Calculated properties

When one impact of a neutral 12 eV He atom on clean Si(100) (p(2×2), buckled dimers) (normally incident, aimed 1.79 Å from a top-layer Si atom and 0.84 Å from one 1.4 Å deep, substrate temperature 0 K, depths relative to the highest substrate atom, negative above it) is calculated with r²SCAN molecular dynamics (remark: one trajectory, not a mean), the slab kinetic energy at 88.7 fs is 1.32 eV.
We ran HSE06 on r²SCAN+rVV10 geometries on halite-type Al0.67Sc0.33N with yttrium replacing 8.33% of the host cations (0 GPa, Al28Sc16Y4N48 quasirandom supercell, single configuration) (remark: the same calculation in r2SCAN+rVV10 missed its lab check) and found that its ΔE vs. wurtzite (B4) is 137.2 meV per formula unit.
We ran transition-state theory on rev-vdW-DF2 on r²SCAN+rVV10 geometries on one Ne atom in amorphous SiO2 with one OH group to six Si (modelled as Si36O75H6) (remark: not checked against measurements; the glass is a bond-switching model; uncertain by an order of magnitude or more; a real film may be far more permeable; in some cells the top is approximate, as no saddle converged) and found that its dilute-gas permeability at 25 °C (log10 of the value in mol/(m s Pa), median of 5 cells) is -22.2, its dilute-gas permeability at 200 °C (log10 of the value in mol/(m s Pa), median of 5 cells) is -19.1 and its dilute-gas permeability at 400 °C (log10 of the value in mol/(m s Pa), median of 5 cells) is -17.5.
When gaseous Cu(O2CH)2 (name: bis(formato)copper) is calculated with ωB97M-V//ωB97X-D3(BJ) (remark: not checked against measurements), the ionization energy (adiabatic) is 10.10 eV.
We ran r²SCAN-D4//ωB97X-D3(BJ) on the reaction TiCl2(OH)2(g) + e⁻ → TiCl2(OH)⁻(g) + OH(g) (remark: not checked against measurements; a structure keeps a stray imaginary mode) and found that its 0 K thermochemical threshold energy is 3.39 eV.
We ran GGA-PBEsol on polar orthorhombic (Pca21) ZrO2 with La on 3.12% of the cation sites and Ta on 3.12% of the cation sites (stress-free, one quasi-random Zr30LaTaO64 cell) (remark: not checked against measurements) and found that its computed energy band gap (counting any defect levels) is 3.61 eV.
When the reaction RhCp(CO)2(g) + 1/2 H2(g) → Rh(s) + CpH(g) + 2 CO(g) is calculated with ωB97M(2) with measured sublimation enthalpies (remark: the same calculation in ωB97M-V missed its lab check), the ΔH_298K for the reaction is 1.03 eV.
When gaseous AsEt2 (name: diethylarsenic) is calculated with ωB97M-V//ωB97X-D3(BJ), the proportion of As 4p character in the vertically ionised molecular orbital is 91 %, the proportion of H 1s character in the vertically ionised molecular orbital is 7 % and the root-mean-square radius of the orbital emptied on vertical ionisation is 1.6 Å.
We ran optB88-vdW//rev-vdW-DF2 on the reaction ScCl2* + H* → ScCl* + HCl* on Al/Sc-terminated Al3Sc(111) (remark: this method puts whole depositions too far uphill) and found that its reaction energy with each species adsorbed separately is 2.76 eV.
We ran PBEsol on rescaled r²SCAN geometries on a freestanding 1.14-nm-thick (110)-oriented thin film of NiSi2 (Fm-3m, No. 225) (6-atomic-layer-thick film) and found that its density of states at the Fermi level is 0.225 states/(eV atom).
We ran scalar-relativistic PBE0 on a two-atom system of uncharged Na and Si in free space (state: lowest found, energy reference: free atoms) (remark: not checked against measurements) and found that its interatomic potential at 2.4 Å is -1.244 eV.
We ran GGA-PBEsol on the band of the O-H stretch of hydrogen-bonded OH bonded to two Sr and Ti (4 modes per cell) on hydroxylated tetragonal SrTiO3(001), SrO-ended, with 3.3 OH that bridge two Sr and 3.3 lattice OH per nm² (1.2 nm² per periodic cell) (remark: such values missed their lab check in r2SCAN+rVV10; the real surface's full reconstruction is left out) and found that its harmonic vibrational frequency (intensity-weighted average) is 2470 cm-1.
When the adsorbed product of the step SiMe3Cl → SiMe3* + Cl* on clean α-Al2O3(0001) surface (areal coverage of 0.73 per square nanometer) is calculated with r²SCAN on r²SCAN+rVV10 geometries (remark: the product may have lower forms), the ΔE_vac relative to the adsorbate-free surface is 0.47 eV.
When the reaction MoOCl4* + SiH3* → MoOCl3* + SiH3Cl* on Si-terminated hexagonal MoSi2(10-11) is calculated with harmonic transition-state theory on r²SCAN+rVV10//rev-vdW-DF2 (remark: the same calculation in rev-vdW-DF2 missed its lab check on barriers; close to its periodic image, so may depend on the cell's size; only an estimate, as no saddle converged; further bonds break past the saddle), the log10 of the forward rate coefficient in s⁻¹ per surface site at 200 °C, for unit coverages of the reactants is -8.3, the log10 of the forward rate coefficient in s⁻¹ per surface site at 300 °C, for unit coverages of the reactants is -4.6, the log10 of the forward rate coefficient in s⁻¹ per surface site at 400 °C, for unit coverages of the reactants is -2.1 and the log₁₀(k_−1/s⁻¹), reverse step, per site with θ = 1 for each reacting adsorbate, T = 300 °C is -1.3.
We ran one-shot HSE06 on r²SCAN+rVV10 orbitals and geometries on a vacuum-separated HfO2 (100) slab containing 8 cation planes and constructed from the non-centrosymmetric orthorhombic structure (space group Pca2_1) (bulk P ∥ c, clean slab) (remark: this method missed its lab check; the k-mesh can miss a band edge) and found that its ionization energy from the bulk VBM averaged over both surfaces is 8.79 eV.
When the etch step *Zr + *OH + HCl(g) → *Zr-Cl + H2O(g) (HCl turning OH into H2O; once the site has reacted with 1 HCl) on bare (-111) surface of monoclinic ZrO2 (1.33 nm² slab cell) is calculated with r²SCAN+rVV10 (remark: not checked against measurements), the adsorption energy of the reactant in the initial state, negative when bound is -0.49 eV and the energy of reaction from the isolated reactants to the adsorbed products, without desorption is -0.96 eV.
When the single Shockley stacking fault (1SSF) (3,1) on the (0001) plane of SiC (P63mc, No. 186) (polytype 4H, Zhdanov indices towards the silicon face, free electron carrier density 2×10²⁰ cm^-3) is calculated with r²SCAN, the expansion normal to the fault plane is -0.003 Å.
We ran RPBE on r²SCAN+rVV10 geometries on one Hf atom on a free-standing InSe monolayer missing one Se atom from its upper face (remark: not checked against measurements; may not be converged; the atom pulls one of the sheet's from its place; a trap on the path costs more to leave; the highest hop lies on one face, not in the crossing) and found that its penetration barrier from above, relative to the landing site is 0.28 eV and its bottom-to-top penetration barrier (E_b) from the as-landed adsorbed state is 0.98 eV.
When the transfer of one N(CH3)2 ligand from adsorbed Al(N(CH3)2)(CH3)2 to the Al-terminated γ-TiAl(110) surface to leave adsorbed Al(CH3)2 is calculated with harmonic transition-state theory on RPBE//rev-vdW-DF2 (remark: further bonds break past the saddle), the base-10 logarithm of the forward reaction rate constant in s⁻¹ at 200 °C is 7.5, the base-10 logarithm of the forward reaction rate constant in s⁻¹ at 300 °C is 8.6, the base-10 logarithm of the forward reaction rate constant in s⁻¹ at 400 °C is 9.3, the log₁₀(k_−1/s⁻¹), reverse step, per site with θ = 1 for each reacting adsorbate, T = 300 °C is 9.1 and the log10 of the reaction probability per incident gas molecule at 300 °C is -6.4.
We ran PBEsol (partly with r²SCAN force constants) + T-matrix and Boltzmann transport on Pb on Ge's site in zinc-blende GeSi (F-43m) (ordered model, neutral, 1e20 defects/cm³) (remark: the same calculation in r2SCAN missed its lab check; the real, disordered material conducts heat much less well) and found that its lattice thermal conductivity κ_L at room temperature for a boundary mean free path of 20 nm is 7.55 W/(m K), its lattice thermal conductivity κ_L at room temperature for a boundary mean free path of 100 nm is 15.1 W/(m K) and its lattice thermal conductivity κ_L at room temperature for a boundary mean free path of 1000 nm is 24.3 W/(m K).
We ran ωB97M-V//r²SCAN+rVV10 on SiCl4 adsorbed on Ge(100)-(2×1), with one H on each dimer atom (coverage 0.78 per nm², intact) (remark: not checked against measurements) and found that its ΔE_ads (negative means binding) is -0.44 eV.
When the gas-phase dissociative ionization e⁻ + InMe(OH2) → In(OH2) + CH3⁺ + 2 e⁻ is calculated with ωB97M-V//ωB97X-D3(BJ) (remark: not checked against measurements), the 0 K thermochemical threshold energy is 12.07 eV.
When Cl at the coincidence interface of Rh(111) with Ti(0001) (one solute atom per 1.00 nm², matched at 16:13 surface cells, rotated by 13.9°, Ti strained by 1.6% and 1.6%) is calculated with GGA-PBEsol (remark: the same calculation in r2SCAN missed its lab check; an idealized interface, with no sites tried inside the Ti; a lower, rearranged form isn't counted; the conductor would break within itself first), the Rice-Wang change in cleavage work per impurity atom (negative when embrittling), impurity left on the Ti side of the cleaved interface is -5.48 eV.
When detachment of (CH3)3CN from the Mo adatom of Mo((CH3)3CN)* on Mo(321), with (CH3)3CN remaining on the surface is calculated with optB88-vdW//rev-vdW-DF2 (remark: the same calculation in rev-vdW-DF2 missed its lab check), the activation energy from the adsorbed reactant is 0.61 eV.
We ran r²SCAN on a freestanding NW (wire axis ∥ [111], D = 0.44 nm) of RhAl (Pm-3m, No. 221) (wire stoichiometry Al3Rh3, 6 atoms in the 1D unit cell) (remark: magnetic here, unlike the bulk, perhaps spuriously) and found that its average relaxation-induced bond strain with respect to the ideal as-cut geometry is -4.0 % and its max. NW cross-sectional width (nucleus to nucleus) is 2.3 Å.
When Si-doped rocksalt Al0.67Sc0.33N with Si on 12.5% of cation sites and charge-compensating cation vacancies on 4.17% (0 GPa, Al24Sc16Si6N48 quasirandom supercell, single configuration) is calculated with r²SCAN+rVV10, the ECN(N) is 5.3 and the average bond length l_av of N is 2.060 Å.
We ran r²SCAN-D4/SMD//B3LYP-D4 with no outer waters on the aqueous conversion of [Cu(NH2OH)2(H2O)]⁺ (T-shaped, singlet, ligand bound by 2 amine N, protonated at O on N ×2) to [Cu(NH2OH)2(H2O)2]⁺ (seesaw, singlet, ligand bound by 2 amine N, protonated at O on N ×2) (balanced by liquid water; ligand, in any protonation state: hydroxylamine) (remark: not checked against measurements) and found that its standard free energy change ΔG° at 25 °C is 14.8 kJ mol⁻¹.
When the reaction Ti(HI)N* → TiN* + HI* on N/Ti-terminated TiN(100) is calculated with rev-vdW-DF2, the length of the breaking Ti-I bond in the transition state is 3.37 Å, the ν‡ (magnitude of the imaginary frequency, fixed slab) is 21 cm-1, the q_ads(TS), net Bader charge is -0.19 e and the ZPE correction to E_a,fwd is 0.02 eV.
When the reaction Si-Si + H2O → Si-OH + H-Si of one molecule with one Si-Si bond in a-SiO_x with x = 1.75 (simulation cell: Si40O70) (at one 2.32 Å bond picked for a low transition state and as typical, with the attacked Si bonded to 3 O and 1 Si, and the leaving Si to 3 O and 1 Si at angles of 103°, 111° and 119° to the bond) is calculated with rev-vdW-DF2 on r²SCAN+rVV10 geometries (remark: the same calculation in r2SCAN+rVV10 missed its lab check on reaction energies; the glass is a bond-switching model; other bonds change too), the ΔE_rxn (vs. free molecule + empty glass, negative = favourable) is -0.26 eV.
When Sn migration by the interstitial mechanism in beta-Ga2O3 (C2/m) (path: the lowest for long-range travel along one line, charge +2) is calculated with r²SCAN (remark: a rival form or path lies close; not checked against measurements), the energy barrier to migration with the cell volume changed hydrostatically by -1.5% is 1.199 eV, the energy barrier to migration with the cell volume changed hydrostatically by +1.5% is 1.138 eV, the E_m at -2% biaxial (001) in-plane strain is 1.042 eV, the E_m at +2% biaxial (001) in-plane strain is 1.426 eV, the diffusion barrier under uniaxial [100] loading, strain -1% is 1.221 eV and the diffusion barrier under uniaxial [100] loading, strain +1% is 1.118 eV.
We ran B2GP-PLYP-D3(BJ)//ωB97X-D3(BJ) on SiCl(NH3)⁺ formation from gas-phase SiCl2(NH3) (e⁻ + SiCl2(NH3) → SiCl(NH3)⁺ + Cl + 2e⁻) (remark: not checked against measurements) and found that its 0 K thermochemical threshold energy is 10.54 eV.
We ran ωB97M-V//ωB97X-D3(BJ) on the formation of the Zr(O)H⁺/H⁻ ion pair in electron collisions with free Zr(O)H2 molecules (remark: not checked against measurements) and found that its 0 K thermochemical threshold energy is 9.21 eV.